Ta3Ir5 (Amm2) (under 12 GPa pressure) was studied in r2SCAN meta-GGA, where its DOS near E_F (about ±0.2 eV) equals 0.496 states/eV per atom. CrC (Fm-3m) was studied in r2SCAN+SOC, where its DOS near E_F (about ±0.2 eV) equals 0.485 states/eV per atom, its largest on-site spin moment equals 2.184 μB and its maximum absolute local orbital moment equals 0.022 μB. Hf2TaC2N (I4mm) was studied in HSE06 hybrid DFT, where its DOS near E_F (about ±0.2 eV) equals 0.218 states/eV per atom. PtAg (R-3m) (with the lattice vectors of PtPd) was studied in PBEsol+SOC, where its DOS near E_F (about ±0.2 eV) equals 0.412 states/eV per atom. Within DFT (PBEsol), Ti4TaV3Mn2 (Amm2) (uniaxial ε_[100] = +3%, ε_⊥ = 0) is found to have a DOS near E_F (about ±0.2 eV) of 1.487 states/eV per atom. Zr3Cu2 (I4/mmm) was studied in r2SCAN meta-GGA, where its DOS near E_F (about ±0.2 eV) equals 0.737 states/eV per atom. BaPdCuAl (R3m) was studied in WC, where its DOS near E_F (about ±0.2 eV) equals 0.592 states/eV per atom and its average v_F equals 4.975 10⁵ m/s. CdGa2Te4 (R-3m) was studied in r2SCAN+D3(BJ), where its DOS near E_F (about ±0.2 eV) equals 0.121 states/eV per atom.